Calculated properties

According to r²SCAN, AgCd3 (I4/mmm, No. 139) has a majority-minus-minority spin polarisation of the current of 0.00 %, a lowest Drude plasma frequency in any crystal direction of 8.30 eV, an intraband plasma frequency maximised over crystal directions of 8.67 eV, a ρ0λ of 9.4 10⁻¹⁶ Ω m², a (ρλ)_min (best transport axis) of 9.3 10⁻¹⁶ Ω m² and a ρλ along the worst axis of 9.7 10⁻¹⁶ Ω m². At the HSE06 level, Rb2In6As4Se (Fmm2, No. 42) shows a theoretical smallest direct band-gap energy Eg,dir of 1.20 eV. According to r²SCAN, SnAsTe3 (P21/m, No. 11) has a ρ of 5.94 g/cm^3, an energy relative to the most stable decomposition products of 35 meV per atom, a cohesive energy (E_coh) of 2.66 eV atom⁻¹ and a density of states at the Fermi level of 0.39 per eV per atom. At the HSE06 level, LaBiTh2O4 (P4/nmm, No. 129) shows a formation energy of -3.27 eV atom⁻¹. According to r²SCAN, Ca3P2F4 (C2221, No. 20) has a formation energy of -3.09 eV atom⁻¹. At the r²SCAN level, SnMoO4 (P21/c, No. 14) shows a formation energy of -1.98 eV atom⁻¹. At the r²SCAN level, Sc2Ti3Ni4CuSn4Sb (Imm2) shows a volume of 18.0 Å³/atom. According to r2SCAN+rVV10, BaAu2Bi2 (I4/mmm, No. 139) has a volume of 28.5 Å³/atom. At the r²SCAN level, Ti4TaNb2C2N5 (R-3m, No. 166) shows a modulus of rigidity (G) of 195 GPa and a modulus of elasticity of 482 GPa. According to r²SCAN, D019 Ti3Sn (P63/mmc, No. 194) (spin-restricted) has a theoretical bandgap energy of 0.00 eV. At the r²SCAN level, ScMn2 (Cmcm, No. 63) shows a ρ of 4.95 g/cm^3, an energy relative to the most stable decomposition products of 7 meV per atom, a cohesive energy (E_coh) of 3.62 eV atom⁻¹ and a density of states at the Fermi level of 0.60 per eV per atom. At the r²SCAN level, Sr2HfO4 (Pbca, No. 61) (temperature: 300) shows a max. principal κL (300 K, BTE, r2SCAN) of 2.06 W/(m K), an average lattice thermal conductivity κL at 300 K without isotope scattering (Boltzmann transport equation, r2SCAN) of 1.91 W/(m K), a fractional four-phonon contribution to the inverse lifetime of heat-carrying phonons at 300 K from Boltzmann transport theory at the r2SCAN level of 17.8 %, a phonon mean free path at 50% cumulative lattice thermal conductivity at 300 K (BTE, r2SCAN) of 3.9 nm, a κph,a (300 K, r2SCAN BTE) of 2.02 W/(m K) and a phonon thermal conductivity along b at 300 K from r²SCAN Boltzmann transport calculations of 2.06 W/(m K).